Relaxed structures from a DFT study of the reaction NH3(g) → NH2* + H* (dissociative adsorption; NH2 goes to the Ga atom and H to the N atom) at two bonded surface atoms (bare Ga and bare N) on clean GaN(10-10), with one Mg atom in the nearest like top site that isn't bonded to the site

They can include metastable forms and reference structures, such as a clean host or a free molecule. Learned potentials proposed many of the starting structures, and made any amorphous part.

A slab (Ga47H19MgN49, net moment 1 μB), relaxed in r2SCAN+rVV10 with the first 48 atoms held:
116
Lattice="12.7076 0 0 0 10.3482 0 0 0 22.5" pbc="T T F"
H 0 4.658 6
H 3.177 4.658 6
H 6.354 4.658 6
H 9.531 4.658 6
H 0 9.832 6
H 3.177 9.832 6
H 6.354 9.832 6
H 9.531 9.832 6
H 0 2.281 6.529
H 3.177 2.281 6.529
H 6.354 2.281 6.529
H 9.531 2.281 6.529
H 0 7.455 6.529
H 3.177 7.455 6.529
H 6.354 7.455 6.529
H 9.531 7.455 6.529
Ga 0 0 7.483
Ga 3.177 0 7.483
Ga 6.354 0 7.483
Ga 9.531 0 7.483
N 0 1.949 7.483
N 3.177 1.949 7.483
N 6.354 1.949 7.483
N 9.531 1.949 7.483
Ga 0 5.174 7.483
Ga 3.177 5.174 7.483
Ga 6.354 5.174 7.483
Ga 9.531 5.174 7.483
N 0 7.123 7.483
N 3.177 7.123 7.483
N 6.354 7.123 7.483
N 9.531 7.123 7.483
Ga 1.589 2.587 8.4
Ga 4.765 2.587 8.4
Ga 7.942 2.587 8.4
Ga 11.119 2.587 8.4
N 1.589 4.536 8.4
N 4.765 4.536 8.4
N 7.942 4.536 8.4
N 11.119 4.536 8.4
Ga 1.589 7.761 8.4
Ga 4.765 7.761 8.4
Ga 7.942 7.761 8.4
Ga 11.119 7.761 8.4
N 1.589 9.71 8.4
N 4.765 9.71 8.4
N 7.942 9.71 8.4
N 11.119 9.71 8.4
N 1.588 1.925 10.221
N 4.762 1.93 10.213
N 7.943 1.923 10.216
N 11.122 1.932 10.215
Ga 1.589 5.137 10.238
Ga 4.768 5.135 10.24
Ga 7.942 5.139 10.245
Ga 11.115 5.129 10.247
N 1.597 7.097 10.222
N 4.765 7.093 10.219
N 7.935 7.102 10.221
N 11.119 7.092 10.219
Ga 1.592 10.31 10.244
Ga 4.767 10.314 10.242
Ga 7.939 10.306 10.247
Ga 11.117 10.317 10.241
Ga 0.011 2.569 11.146
Ga 3.167 2.564 11.146
Ga 6.352 2.574 11.1
Ga 9.531 2.581 11.101
Ga 0.003 7.759 11.094
Ga 3.193 7.762 11.126
Ga 6.338 7.768 11.126
Ga 9.529 7.765 11.097
N 0.01 4.522 11.171
N 3.172 4.518 11.169
N 6.35 4.515 11.164
N 9.528 4.521 11.171
N 3.181 9.691 11.152
N 6.352 9.704 11.166
N 9.532 9.701 11.166
N 12.705 9.688 11.151
N 3.247 1.898 12.973
N 6.372 1.914 12.994
N 9.508 1.914 12.995
N 12.638 1.897 12.972
Ga 3.198 5.157 13.031
N 0.008 7.096 13.003
N 3.177 7.105 13.01
N 6.347 7.09 12.987
N 9.534 7.082 12.985
Ga 9.525 5.142 13.093
Ga 12.678 5.145 13.054
Ga 6.366 5.151 13.057
Ga 3.24 10.318 13.058
Ga 6.334 10.303 13.096
Ga 9.524 10.315 13.093
Ga 12.672 10.328 13.053
Ga 4.779 2.728 13.607
Ga 7.939 2.743 13.63
Ga 11.105 2.732 13.606
Ga 7.938 7.905 13.603
Ga 11.114 7.907 13.625
Ga 1.594 7.969 13.601
N 1.592 4.461 13.803
Ga 4.775 7.853 13.849
Mg 1.589 2.436 13.924
N 4.768 4.535 13.922
N 7.934 4.535 13.916
N 11.116 4.529 13.908
N 4.773 9.689 13.93
N 7.938 9.69 13.897
N 11.111 9.691 13.907
N 1.593 9.768 13.877
H 4.799 5.807 15.274
N 4.816 6.805 15.608
H 5.661 6.963 16.148
H 4.025 6.982 16.217

A slab (Ga47H19MgN49, net moment 1 μB), relaxed in r2SCAN+rVV10 with the first 48 atoms held:
116
Lattice="12.7076 0 0 0 10.3482 0 0 0 22.5" pbc="T T F"
H 0 4.658 6
H 3.177 4.658 6
H 6.354 4.658 6
H 9.531 4.658 6
H 0 9.832 6
H 3.177 9.832 6
H 6.354 9.832 6
H 9.531 9.832 6
H 0 2.281 6.529
H 3.177 2.281 6.529
H 6.354 2.281 6.529
H 9.531 2.281 6.529
H 0 7.455 6.529
H 3.177 7.455 6.529
H 6.354 7.455 6.529
H 9.531 7.455 6.529
Ga 0 0 7.483
Ga 3.177 0 7.483
Ga 6.354 0 7.483
Ga 9.531 0 7.483
N 0 1.949 7.483
N 3.177 1.949 7.483
N 6.354 1.949 7.483
N 9.531 1.949 7.483
Ga 0 5.174 7.483
Ga 3.177 5.174 7.483
Ga 6.354 5.174 7.483
Ga 9.531 5.174 7.483
N 0 7.123 7.483
N 3.177 7.123 7.483
N 6.354 7.123 7.483
N 9.531 7.123 7.483
Ga 1.589 2.587 8.4
Ga 4.765 2.587 8.4
Ga 7.942 2.587 8.4
Ga 11.119 2.587 8.4
N 1.589 4.536 8.4
N 4.765 4.536 8.4
N 7.942 4.536 8.4
N 11.119 4.536 8.4
Ga 1.589 7.761 8.4
Ga 4.765 7.761 8.4
Ga 7.942 7.761 8.4
Ga 11.119 7.761 8.4
N 1.589 9.71 8.4
N 4.765 9.71 8.4
N 7.942 9.71 8.4
N 11.119 9.71 8.4
N 1.589 1.926 10.219
N 4.771 1.935 10.216
N 7.942 1.924 10.213
N 11.114 1.935 10.216
Ga 1.588 5.131 10.239
Ga 4.772 5.125 10.247
Ga 7.942 5.129 10.248
Ga 11.112 5.125 10.247
N 1.589 7.095 10.221
N 4.765 7.092 10.221
N 7.942 7.097 10.218
N 11.119 7.092 10.221
Ga 1.588 10.314 10.244
Ga 4.768 10.324 10.239
Ga 7.942 10.315 10.24
Ga 11.117 10.324 10.239
Ga 0.007 2.568 11.142
Ga 3.17 2.568 11.141
Ga 6.369 2.583 11.126
Ga 9.516 2.583 11.127
Ga 3.179 7.762 11.097
Ga 6.354 7.758 11.101
Ga 9.53 7.758 11.101
Ga 12.706 7.762 11.097
N 0.009 4.521 11.171
N 3.167 4.521 11.171
N 6.355 4.524 11.17
N 9.529 4.524 11.17
N 3.181 9.69 11.154
N 6.356 9.695 11.163
N 9.528 9.695 11.163
N 12.703 9.69 11.154
N 3.24 1.898 12.969
N 6.385 1.919 12.991
N 9.499 1.92 12.991
N 12.644 1.898 12.969
N 0.006 7.1 13.006
N 3.171 7.1 13.006
N 6.358 7.083 12.992
N 9.527 7.083 12.992
Ga 3.216 5.147 13.053
Ga 6.383 5.124 13.096
Ga 9.502 5.125 13.096
Ga 12.67 5.147 13.052
Ga 3.215 10.332 13.057
Ga 6.349 10.327 13.061
Ga 9.535 10.327 13.061
Ga 12.67 10.332 13.057
Ga 4.785 2.73 13.585
Ga 11.099 2.73 13.585
Ga 4.775 7.907 13.629
Ga 7.942 7.902 13.629
Ga 11.11 7.907 13.628
Ga 1.589 7.967 13.617
N 1.589 4.476 13.793
Mg 1.588 2.46 13.918
Ga 7.942 2.683 13.852
N 4.773 4.526 13.902
N 7.943 4.528 13.936
N 11.111 4.526 13.901
N 4.78 9.693 13.913
N 7.942 9.701 13.919
N 11.104 9.693 13.913
N 1.589 9.764 13.885
H 7.942 0.634 15.275
N 7.942 1.63 15.61
H 7.124 1.792 16.187
H 8.762 1.791 16.186

A slab (Ga47H19MgN49, net moment 1 μB), relaxed in r2SCAN+rVV10 with the first 48 atoms held:
116
Lattice="12.7076 0 0 0 10.3482 0 0 0 22.5" pbc="T T F"
H 0 4.658 6
H 3.177 4.658 6
H 6.354 4.658 6
H 9.531 4.658 6
H 0 9.832 6
H 3.177 9.832 6
H 6.354 9.832 6
H 9.531 9.832 6
H 0 2.281 6.529
H 3.177 2.281 6.529
H 6.354 2.281 6.529
H 9.531 2.281 6.529
H 0 7.455 6.529
H 3.177 7.455 6.529
H 6.354 7.455 6.529
H 9.531 7.455 6.529
Ga 0 0 7.483
Ga 3.177 0 7.483
Ga 6.354 0 7.483
Ga 9.531 0 7.483
N 0 1.949 7.483
N 3.177 1.949 7.483
N 6.354 1.949 7.483
N 9.531 1.949 7.483
Ga 0 5.174 7.483
Ga 3.177 5.174 7.483
Ga 6.354 5.174 7.483
Ga 9.531 5.174 7.483
N 0 7.123 7.483
N 3.177 7.123 7.483
N 6.354 7.123 7.483
N 9.531 7.123 7.483
Ga 1.589 2.587 8.4
Ga 4.765 2.587 8.4
Ga 7.942 2.587 8.4
Ga 11.119 2.587 8.4
N 1.589 4.536 8.4
N 4.765 4.536 8.4
N 7.942 4.536 8.4
N 11.119 4.536 8.4
Ga 1.589 7.761 8.4
Ga 4.765 7.761 8.4
Ga 7.942 7.761 8.4
Ga 11.119 7.761 8.4
N 1.589 9.71 8.4
N 4.765 9.71 8.4
N 7.942 9.71 8.4
N 11.119 9.71 8.4
N 1.597 1.931 10.224
N 4.763 1.931 10.211
N 7.935 1.928 10.217
N 11.122 1.93 10.212
Ga 1.592 5.128 10.241
Ga 4.768 5.125 10.247
Ga 7.938 5.128 10.249
Ga 11.115 5.128 10.246
N 1.588 7.093 10.219
N 4.765 7.092 10.219
N 7.943 7.096 10.22
N 11.118 7.094 10.222
Ga 1.59 10.32 10.242
Ga 4.766 10.323 10.236
Ga 7.942 10.316 10.243
Ga 11.117 10.318 10.242
Ga 0.013 2.568 11.14
Ga 6.336 2.583 11.125
Ga 9.529 2.58 11.096
Ga 0 7.763 11.096
Ga 3.178 7.757 11.097
Ga 6.353 7.757 11.1
Ga 9.529 7.766 11.102
Ga 3.185 2.57 11.174
N 0.009 4.521 11.17
N 3.17 4.523 11.173
N 6.351 4.524 11.171
N 9.53 4.521 11.169
N 0 9.69 11.153
N 3.183 9.686 11.151
N 6.35 9.693 11.16
N 9.529 9.701 11.169
N 3.261 1.906 12.981
N 6.366 1.917 12.986
N 9.515 1.912 12.988
N 12.632 1.895 12.965
N 0.009 7.101 13.004
N 3.173 7.099 13.005
N 6.353 7.083 12.992
N 9.526 7.085 12.992
Ga 3.208 10.344 13.034
Ga 3.237 5.133 13.059
Ga 6.335 5.125 13.098
Ga 9.521 5.14 13.09
Ga 12.677 5.15 13.05
Ga 6.367 10.325 13.056
Ga 9.527 10.318 13.095
Ga 12.671 10.329 13.057
Ga 7.938 2.739 13.604
Ga 11.104 2.737 13.601
Ga 4.772 7.902 13.633
Ga 7.939 7.908 13.627
Ga 11.112 7.905 13.631
Ga 1.592 7.966 13.615
Ga 4.782 2.673 13.828
N 1.593 4.478 13.788
Mg 1.585 2.463 13.883
N 4.769 4.528 13.937
N 7.938 4.526 13.905
N 11.116 4.534 13.904
N 4.777 9.696 13.925
N 7.935 9.698 13.908
N 11.111 9.688 13.911
N 1.594 9.765 13.887
H 4.836 0.631 15.268
N 4.895 1.626 15.607
H 5.783 1.756 16.081
H 4.164 1.8 16.288
